DFT results

According to a collision-limit estimate on PBE0-D3(BJ), the gas-phase reaction GeMe2(NH2)2 → GeMe2(NH2) + NH2 (remark: not checked against measurements) has a maximum possible log10 k∞ at 200 °C, k∞ in s⁻¹ of -20.1, a maximum possible log10 k∞ at 300 °C, k∞ in s⁻¹ of -13.3 and a maximum possible log10 k∞ at 400 °C, k∞ in s⁻¹ of -8.6.
According to a collision-limit estimate on PBE0-D3(BJ), the gas-phase reaction IrCp(C2H4)(CO) → IrCp(C2H4) + CO (remark: not checked against measurements) has a maximum possible log10 k∞ at 200 °C, k∞ in s⁻¹ of -11.5, a maximum possible log10 k∞ at 300 °C, k∞ in s⁻¹ of -6.3 and a maximum possible log10 k∞ at 400 °C, k∞ in s⁻¹ of -2.7.
At the a collision-limit estimate on ωB97M-V//PBE0-D3(BJ) level, the gas-phase reaction Rh(allyl)(chd) → Rh(chd) + allyl (chd: 1,3-cyclohexadiene) (remark: not checked against measurements; unsure, as CCSD(T) disagrees; a structure keeps a stray imaginary mode) shows a maximum possible log10 k∞ at 200 °C, k∞ in s⁻¹ of -16.6, a maximum possible log10 k∞ at 300 °C, k∞ in s⁻¹ of -10.2 and a maximum possible log10 k∞ at 400 °C, k∞ in s⁻¹ of -5.7.
At the a collision-limit estimate on PBE0-D3(BJ) level, the gas-phase reaction Sb(NEt2)3 → Sb(NEt2)2 + NEt2 (remark: not checked against measurements) shows a maximum possible log10 k∞ at 200 °C, k∞ in s⁻¹ of -2.6, a maximum possible log10 k∞ at 300 °C, k∞ in s⁻¹ of 1.5 and a maximum possible log10 k∞ at 400 °C, k∞ in s⁻¹ of 4.4.